Compound & Symmetry & System & Theory & Remark & Result \\
\hline
LaCo2NiCu2 & Cccm, no. 66 & - & PET-OMat-S (machine-learned potential) & - & atomic volume 14.8 Å^3/atom \\
MoAl & Cmcm & - & DFT-HSE06 & - & lowest ω_opt(Γ) (< 0 if imaginary) 24.88 cm-1 \\
ScNi4Ag & F-43m, no. 216 & - & PET-OMat-S (machine-learned potential) & - & longitudinal acoustic velocity (polycrystalline average) 5.540 km/s; polycrystalline transverse sound velocity 3.028 km/s; Debye characteristic temperature from elastic data 424.9 K \\
W2GaC & R3m, no. 160 & under biaxial strain of +2.4% in the (0001) plane & DFT-PBEsol & - & lowest ω_opt(Γ) (< 0 if imaginary) 115.3 cm-1 \\
AlB3N4 & P-4m2, no. 115 & at 12 GPa & DFT-r2SCAN & - & lowest ω_opt(Γ) (< 0 if imaginary) 295.0 cm-1; average κ_L at 300 K 281.5 W/mK; phonon thermal conductivity perpendicular to the c-axis at 300 K 329.6 W/mK; lattice contribution to the c-axis thermal conductivity at 300 K 185.4 W/mK; average lattice thermal conductivity of the isotopically pure crystal at 300 K 316.5 W/mK \\
8H-carborundum & - & -3% strain applied along the [1-100] axis & DFT (LDA) & - & strain energy 14.62 meV per atom; applied uniaxial stress (σ > 0 for tension) -14.67 GPa \\
WTi2VC4 & R3m & - & DFT-HSE06 & - & computed band gap 0.00 eV \\
Zn3S2Se & Imm2, no. 44 & - & DFT-r2SCAN & - & formation energy from the elements -0.94 eV atom⁻¹ \\
ScSn & Cmcm, no. 63 & - & HSEsol & without LO-TO splitting & highest phonon wavenumber at q = 0 (without LO–TO splitting) 240 cm-1 \\
YTi5Al4 & P4/mmm, no. 123 & - & DFT-PBEsol & - & formation energy from the elements -0.24 eV atom⁻¹ \\
TiRh2Ni & P4/mmm, no. 123 & - & r2SCAN+rVV10 & - & average DOS within approximately ±0.2 eV of the Fermi level 0.840 states/eV per atom; mean carrier speed at the Fermi energy 3.574 10⁵ m/s \\
Cs2HgS2 & I4/mmm, no. 139 & - & PET-OMat-S (machine-learned potential) & - & lowest ω_opt(Γ) (< 0 if imaginary) 20.29 cm-1 \\
Cs2InBiCl6 & Fm-3m & - & DFT-HSE06 & - & computed smallest direct gap 1.911 eV \\
W2CrS4Se2 & P3m1, no. 156 & - & optB88-vdW & - & harmonic mean of the directional hole effective masses 1.094 m0 \\
CaLa2Ir & R3m & at 4 GPa & DFT-HSE06 & - & computed band gap 0.00 eV \\
Yb6NbO12 & R-3, no. 148 & keeping the Y6NbO12 lattice & DFT-HSE06 & - & computed band gap 0.00 eV \\
ZrGaCd2 & I4/mmm, no. 139 & - & DFT-HSE06 & - & lowest ω_opt(Γ) (< 0 if imaginary) 60.59 cm-1 \\
Mg4MnSe2Te3 & Imm2 & - & DFT-r2SCAN & not the ground state & formation energy from the elements -1.11 eV atom⁻¹ \\
Mg6GaSn & P4/mmm & - & DFT-HSE06 & - & lowest ω_opt(Γ) (< 0 if imaginary) 76.77 cm-1 \\
GeSi2 & P3m1, no. 156 & - & GFN1-xTB (tight binding) & - & lowest ω_opt(Γ) (< 0 if imaginary) 44.53 cm-1 \\
Ti4CN3 & Pmmm, no. 47 & - & optB88-vdW & - & average DOS within approximately ±0.2 eV of the Fermi level 0.412 states/eV per atom \\
GaGeSb2 & R-3m, no. 166 & - & optB88-vdW & - & atomic volume 25.7 Å^3/atom \\
ZnHOF & Pmn2_1, no. 31 & - & RPA@r2SCAN & - & E − E(R3m) -7.27 meV per atom \\
Al4PAsSb2 & Cm & - & DFT-PBEsol & - & formation energy from the elements -0.25 eV atom⁻¹ \\